{"compound": "Cu2GeSTe2", "space_group": "Imm2", "system": "-1.5% uniaxial strain along [001]", "method": "PBEsol", "volume [Å³ per atom]": 23.1}
{"compound": "KCoO2", "space_group": "#129", "system": "(001) in-plane biaxial strain of +2%", "method": "B3LYP", "remark": "not the ground state", "lowest optical phonon at the zone centre (negative if imaginary) [cm⁻¹]": 101.7}
{"compound": "K2AlH5", "space_group": "P4/mmm", "method": "HLE16", "theoretical band gap [eV]": 3.70}
{"compound": "HfAgGa", "space_group": "P-6m2", "method": "SCAN+rVV10", "volume [Å³ per atom]": 17.3}
{"compound": "YRuZn2", "space_group": "#139", "method": "revTPSS", "remark": "doubtful: it includes the strain energy of another functional's geometry", "formation energy [eV per atom]": -0.25}
{"compound": "ZnGa2Se2S2", "space_group": "#5", "method": "LDA", "formation energy [eV per atom]": -0.72}
{"compound": "GeNi3Si2", "space_group": "P4mm", "method": "PBEsol", "remark": "without LO-TO splitting", "highest zone-center phonon [cm⁻¹]": 401}
{"compound": "SrAg2Zn", "space_group": "#160", "method": "PBEsol", "density of states within about 0.2 eV of the Fermi level [states/eV per atom]": 0.424, "mean Fermi velocity [10⁵ m/s]": 7.654, "shear modulus (Hill average) [GPa]": 16.68, "Young's modulus (Hill average) [GPa]": 44.63, "elastic constant C11 [GPa]": 94.65, "elastic constant C12 [GPa]": 49.92}
{"compound": "Be2F3I", "space_group": "#8", "method": "HSE06+D3", "mean distance from the F site to its 2 nearest neighbours [Å]": 1.559}
{"compound": "BiInSe2", "space_group": "#160", "method": "SevenNet-l3i5 (machine-learned potential)", "volume [Å³ per atom]": 31.1}
{"compound": "AlSb3S2Se4", "space_group": "#8", "method": "HSE06", "remark": "doubtful: two programs disagree under PBEsol", "lattice constant b [Å]": 7.408}
{"compound": "SrLaCu2Sb2", "space_group": "P-3m1", "method": "PBEsol", "formation energy [eV per atom]": -0.76}